First-principles data

formula & system & functional & remark & ΔH(298 K) relative to separated reactants [kJ/mol] \\
\hline
pre-reaction complex in the gas-phase reaction of MoF$_6$ with Si(NH$_2$)(OSiH$_3$)$_3$ to give Mo(NHSi(OSiH$_3$)$_3$)F$_5$ and HF & singlet; second reactant: a molecular model of an amino group on oxide; surface modeled: silicon oxynitride & PBE0-D3(BJ)//ωB97X-D3(BJ) & not checked against measurements & -41.3 \\
oxidative-addition intermediate for RhCl(PF3)(g) + SiH2Cl2(g) → Rh(SiH2Cl)Cl2(PF3)(g) & triplet, with both the old and the new bonds, off the path & PW6B95-D3(BJ)//ωB97X-D3(BJ) & not checked against measurements & -56.1 \\
product complex of the gas-phase silylation MoCp(CO)2(NO) + SiH4 → Mo(SiH3)(CO)2(NO) + CpH & spin singlet & PBE0-D3(BJ)//ωB97X-D3(BJ) & not checked against measurements & 100.0 \\
intermediate in the gas-phase oxidative addition of H$_2$ to Co(CH$_2$CHCH$_2$)(CO)$_2$ to give CoH$_2$(CH$_2$CHCH$_2$)(CO)$_2$ & on the singlet surface, new bonds made with the old ones still present & PBE0-D3(BJ)//ωB97X-D3(BJ) & not checked against measurements & 0.3 \\
the reactant complex of the gas-phase ligand exchange MoOCl3 + AlI3 → MoOCl2I + AlClI2 & doublet & PW6B95-D3(BJ)//ωB97X-D3(BJ) & not checked against measurements & -106.5 \\
intermediate (INT) between the reactants MoOCl$_4$ + BH$_3$ and the addition product MoH(BH$_2$O)Cl$_4$ in the gas phase & on the singlet surface, new bonds made with the old ones still present & PBE0-D3(BJ)//ωB97X-D3(BJ) & not checked against measurements & -51.6 \\
gas-phase ligand-exchange intermediate (reactants RhCl(CO)$_2$ + Al(C$_2$H$_5$)$_3$, products Rh(C$_2$H$_5$)(CO)$_2$ + Al(C$_2$H$_5$)$_2$Cl) & on the singlet surface, new bonds made with the old ones still present & PW6B95-D3(BJ)//ωB97X-D3(BJ) & not checked against measurements & -184.1 \\
product complex of the gas-phase reaction MoO2Br2 + Si(OCH3)(OSiH3)3 → MoO2(OSi(OSiH3)3)Br + CH3Br & singlet; second reactant: a molecular model of a methoxy group; surface modeled: silica & PW6B95-D3(BJ)//ωB97X-D3(BJ) & not checked against measurements & -61.3 \\
encounter complex in the gas-phase silyl-transfer reaction between CuCl and SiH$_4$ yielding Cu(SiH$_3$) and HCl & spin singlet & ωB97M-V//ωB97X-D3(BJ) & not checked against measurements & -85.1 \\
the product complex of the gas-phase protolysis Rh(acac)3 + HCl → Rh(acac)2Cl + Hacac & singlet; Hacac: acetylacetone (enol), acac: acetylacetonate & ωB97M-V//ωB97X-D3(BJ) & not checked against measurements & -32.2 \\
product-side complex along the gas-phase abstraction path from MoOCl$_4$ + CH$_3$ to MoOCl$_3$ + CH$_3$Cl & spin doublet & r²SCAN-D4//ωB97X-D3(BJ) & not checked against measurements & -149.1 \\
the reactant complex of the gas-phase abstraction Ru(acac)2(CO)2 + H → Ru(CH3C(O)CHC(CH2)O)(acac)(CO)2 + H2 & doublet; acac: acetylacetonate & ωB97M-V//ωB97X-D3(BJ) & not checked against measurements & 0.6 \\
the reactant complex of the gas-phase abstraction Pt(CH3)2(cod) + H → Pt(CH2)(CH3)(cod) + H2 & doublet; cod: 1,5-cyclooctadiene & ωB97M-V//ωB97X-D3(BJ) & not checked against measurements & -92.6 \\
product-side complex along the gas-phase abstraction path from TaBr$_5$ + CH$_3$ to TaBr$_4$ + CH$_3$Br & spin doublet & ωB97M-V//ωB97X-D3(BJ) & not checked against measurements; strong spin-orbit coupling is left out & -74.5 \\
product complex (PC) for the ligand exchange SiF$_4$(g) + Zn(C$_2$H$_5$)$_2$(g) → SiF$_3$CH$_2$CH$_3$(g) + Zn(C$_2$H$_5$)F(g) & spin singlet & ωB97M-V//ωB97X-D3(BJ) & not checked against measurements & -21.0 \\
product complex (PC) for the ligand exchange AlF$_3$(g) + AlH(CH$_3$)$_2$(g) → AlHF$_2$(g) + Al(CH$_3$)$_2$F(g) & spin singlet & PW6B95-D3(BJ)//ωB97X-D3(BJ) & not checked against measurements & -222.4 \\
product complex (PC) for the ligand exchange WOF$_4$(g) + Zn(C$_2$H$_5$)$_2$(g) → WO(C$_2$H$_5$)F$_3$(g) + Zn(C$_2$H$_5$)F(g) & spin singlet & PBE0-D3(BJ)//ωB97X-D3(BJ) & not checked against measurements & -82.5 \\
reactant complex of the gas-phase reaction Ru(dmbd)(CO)2 + Si(NH2)4 → RuH(NHSi(NH2)3)(dmbd)(CO)2 & singlet; second reactant: a molecular model of an amino group; surface modeled: silicon nitride; dmbd: 2,3-dimethylbutadiene & PW6B95-D3(BJ)//ωB97X-D3(BJ) & not checked against measurements & -104.9 \\
gas-phase MoO$_2$Cl$_2$···Al(C$_2$H$_5$)$_3$ adduct formed prior to ligand exchange to MoO$_2$(C$_2$H$_5$)Cl and Al(C$_2$H$_5$)$_2$Cl & spin singlet & PW6B95-D3(BJ)//ωB97X-D3(BJ) & not checked against measurements & -58.8 \\
reactant complex of the gas-phase reaction Ru(chd)(CO)2 + SiH3OH → RuH(OSiH3)(chd)(CO)2 & singlet; second reactant: a molecular model of a lone silanol, in its smallest model; surface modeled: silica; chd: 1,3-cyclohexadiene & ωB97M-V//ωB97X-D3(BJ) & not checked against measurements & -117.6 \\
intermediate of the gas-phase ligand exchange Cu(P(CH3)3)Cp + AlH3 → CuH(P(CH3)3) + AlH2Cp & on the singlet surface, new bonds made with the old ones still present & ωB97M-V//ωB97X-D3(BJ) & not checked against measurements & -102.4 \\
encounter complex in the gas-phase protolytic reaction of TiBr$_4$ with CH$_3$OH yielding Ti(CH$_3$O)Br$_3$ and HBr & spin singlet & PW6B95-D3(BJ)//ωB97X-D3(BJ) & not checked against measurements & -44.2 \\
reactant complex of the gas-phase ligand exchange Ni(acac)2 + BH3 → NiH(acac) + BH2OC(CH3)(CHC(CH3)(O)) & triplet; acac: acetylacetonate & r²SCAN-D4//ωB97X-D3(BJ) & not checked against measurements; a ground state's spin is unsure & -99.4 \\
post-reaction complex of the gas-phase protolysis Rh(CH$_2$CHCH$_2$)$_3$ + H$_2$O$_2$ → Rh(CH$_2$CHCH$_2$)$_2$(OOH) + CH$_3$CHCH$_2$ & spin singlet & PBE0-D3(BJ)//ωB97X-D3(BJ) & not checked against measurements & -4.4 \\